Within rev-vdW-DF2, the band of the rock of CH3 bonded to N (mixed with the bend of CH bonded to two C and Hf; the 3rd highest in wavenumber of 3 such; 4 modes per cell) at the reacting site after the step O-H* + HfCp(NMe2)3 → O-Hf(C5H5)(NMe2)2* + HNMe2 on α-cristobalite SiO₂(101) with a single-silanol density of 4.9 nm⁻² (1.6 nm² supercell) (remark: not checked against measurements; the product may have lower forms) is found to have an infrared intensity per cell for polarization perpendicular to the surface of 17 km/mol.

Within PBEsol, the band of the O-H stretch of hydrogen-bonded OH bonded to two Al and Hf (one mode per cell) at the reacting site after the step O-H* + Hf(OMe)4 → O-Hf(OMe)3* + MeOH on hydroxylated α-Al₂O₃(0001) surface with 15.3 bridging OH groups per nm² (1.4 nm² supercell) (remark: not checked against measurements; the product may have lower forms) is found to have an infrared intensity per cell for polarization perpendicular to the surface of 0.4 km/mol.

Within PBEsol, the band of the Si-H stretch of SiH bonded to three Si (one mode per cell) at the reacting site after the step SiH2* → SiH* + H* (bridging neighbouring atoms of two dimers in one row (Si and Ge)) on otherwise clean Si(001)-2×1 (2.4 nm² cell) (remark: not checked against measurements; the product may have lower forms; rough, from few k-points) is found to have a sum of the two in-plane components of the infrared intensity per cell of 8.6 km/mol.

The band of the wag of NH2 bonded to two Si (one mode per cell) at the reacting site after the step N-MoCl4* + NH3 → N-MoCl3(NH2)* + HCl (earlier: MoCl5 binds at N-H and loses Cl as HCl; one surface proton had also moved) on β-Si₃N₄(0001) covered with NH₂ (6.0 nm⁻²) and NH (6.0 nm⁻²) (1.5 nm² supercell) was studied in rev-vdW-DF2 (remark: not checked against measurements; the product may have lower forms), where its infrared intensity per cell for polarization perpendicular to the surface equals 5.6 km/mol.